Computed values

cubic Zr3Ag (Pm-3n, cubic), palladium replacing silver, 25% Pd-doped / PBEsol+DMFT / largest local d moment surviving at long times in the paramagnet: 0.029 μ_B / max. d-shell μ_inst: 0.835 μ_B
orthorhombic BiSbTe3 (Pmn2_1, orthorhombic), atomically thin sheet, 2 ML / r²SCAN+D4 / conduction band minimum below the vacuum level: 4.12 eV
rhombohedral ordered Ge0.75Si0.25 (R3m, rhombohedral) / DFT-r2SCAN / computed maximum gap around the Fermi energy: 0.696 eV / computed energy gap between occupied and unoccupied states: 0.696 eV
V2GaC (P63/mmc), Co substituting for Ga, 1 in 8 / DFT-r2SCAN / lattice parameter along the a axis: 2.909 Å / unit-cell edge length c: 12.78 Å / mean dopant–neighbour distance over the 12 closest atoms: 2.789 Å / per-atom volume change ΔV/V_0: -0.623 %
monoclinic Li4Nb4SO7 (Cm, monoclinic) / DFT-r2SCAN / formation energy from the elements: -2.45 eV atom⁻¹
monoclinic NbSn2Te2S2Se2 (Cm, monoclinic) / rev-vdW-DF2 (remark: doubtful: it includes the strain energy of another functional's geometry) / alloy formation enthalpy from the C2/m parent compounds NbSn2S4Se2 and NbSn2Te4Se2: -7.484 meV atom⁻¹
monoclinic V5Pd (C2/m, monoclinic), silver replacing palladium, 1/4 substitution / DFT-PBEsol / DOS within ~0.4 eV of E_F: 1.036 states/eV per atom
monoclinic YScGe2O7 (C2, monoclinic), neutral oxygen-site vacancy (site 4 of 4), 33 atoms per supercell / DD-RSH-CAM / computed maximum gap around the Fermi energy: 5.913 eV / computed energy gap between occupied and unoccupied states: 5.913 eV